Calculated properties

PBEsol predicts that In2GaN3 (P-3m1) (+2% (0001) biaxial strain, out-of-plane dimension fixed) has a mean distance to the closest neighbouring atom of 2.265 Å, a minimum distance from N to its nearest neighbors of 2.210 Å and a longest N–neighbour distance in the first coordination sphere of 2.338 Å.
HSE06 predicts that GaAl3As3Sb (P3m1) (+2.4% biaxial strain in the (0001) plane, other dimensions held) has a mean distance to the closest neighbouring atom of 2.514 Å, a minimum distance from Sb to its nearest neighbors of 2.621 Å and a longest Sb–neighbour distance in the first coordination sphere of 2.687 Å.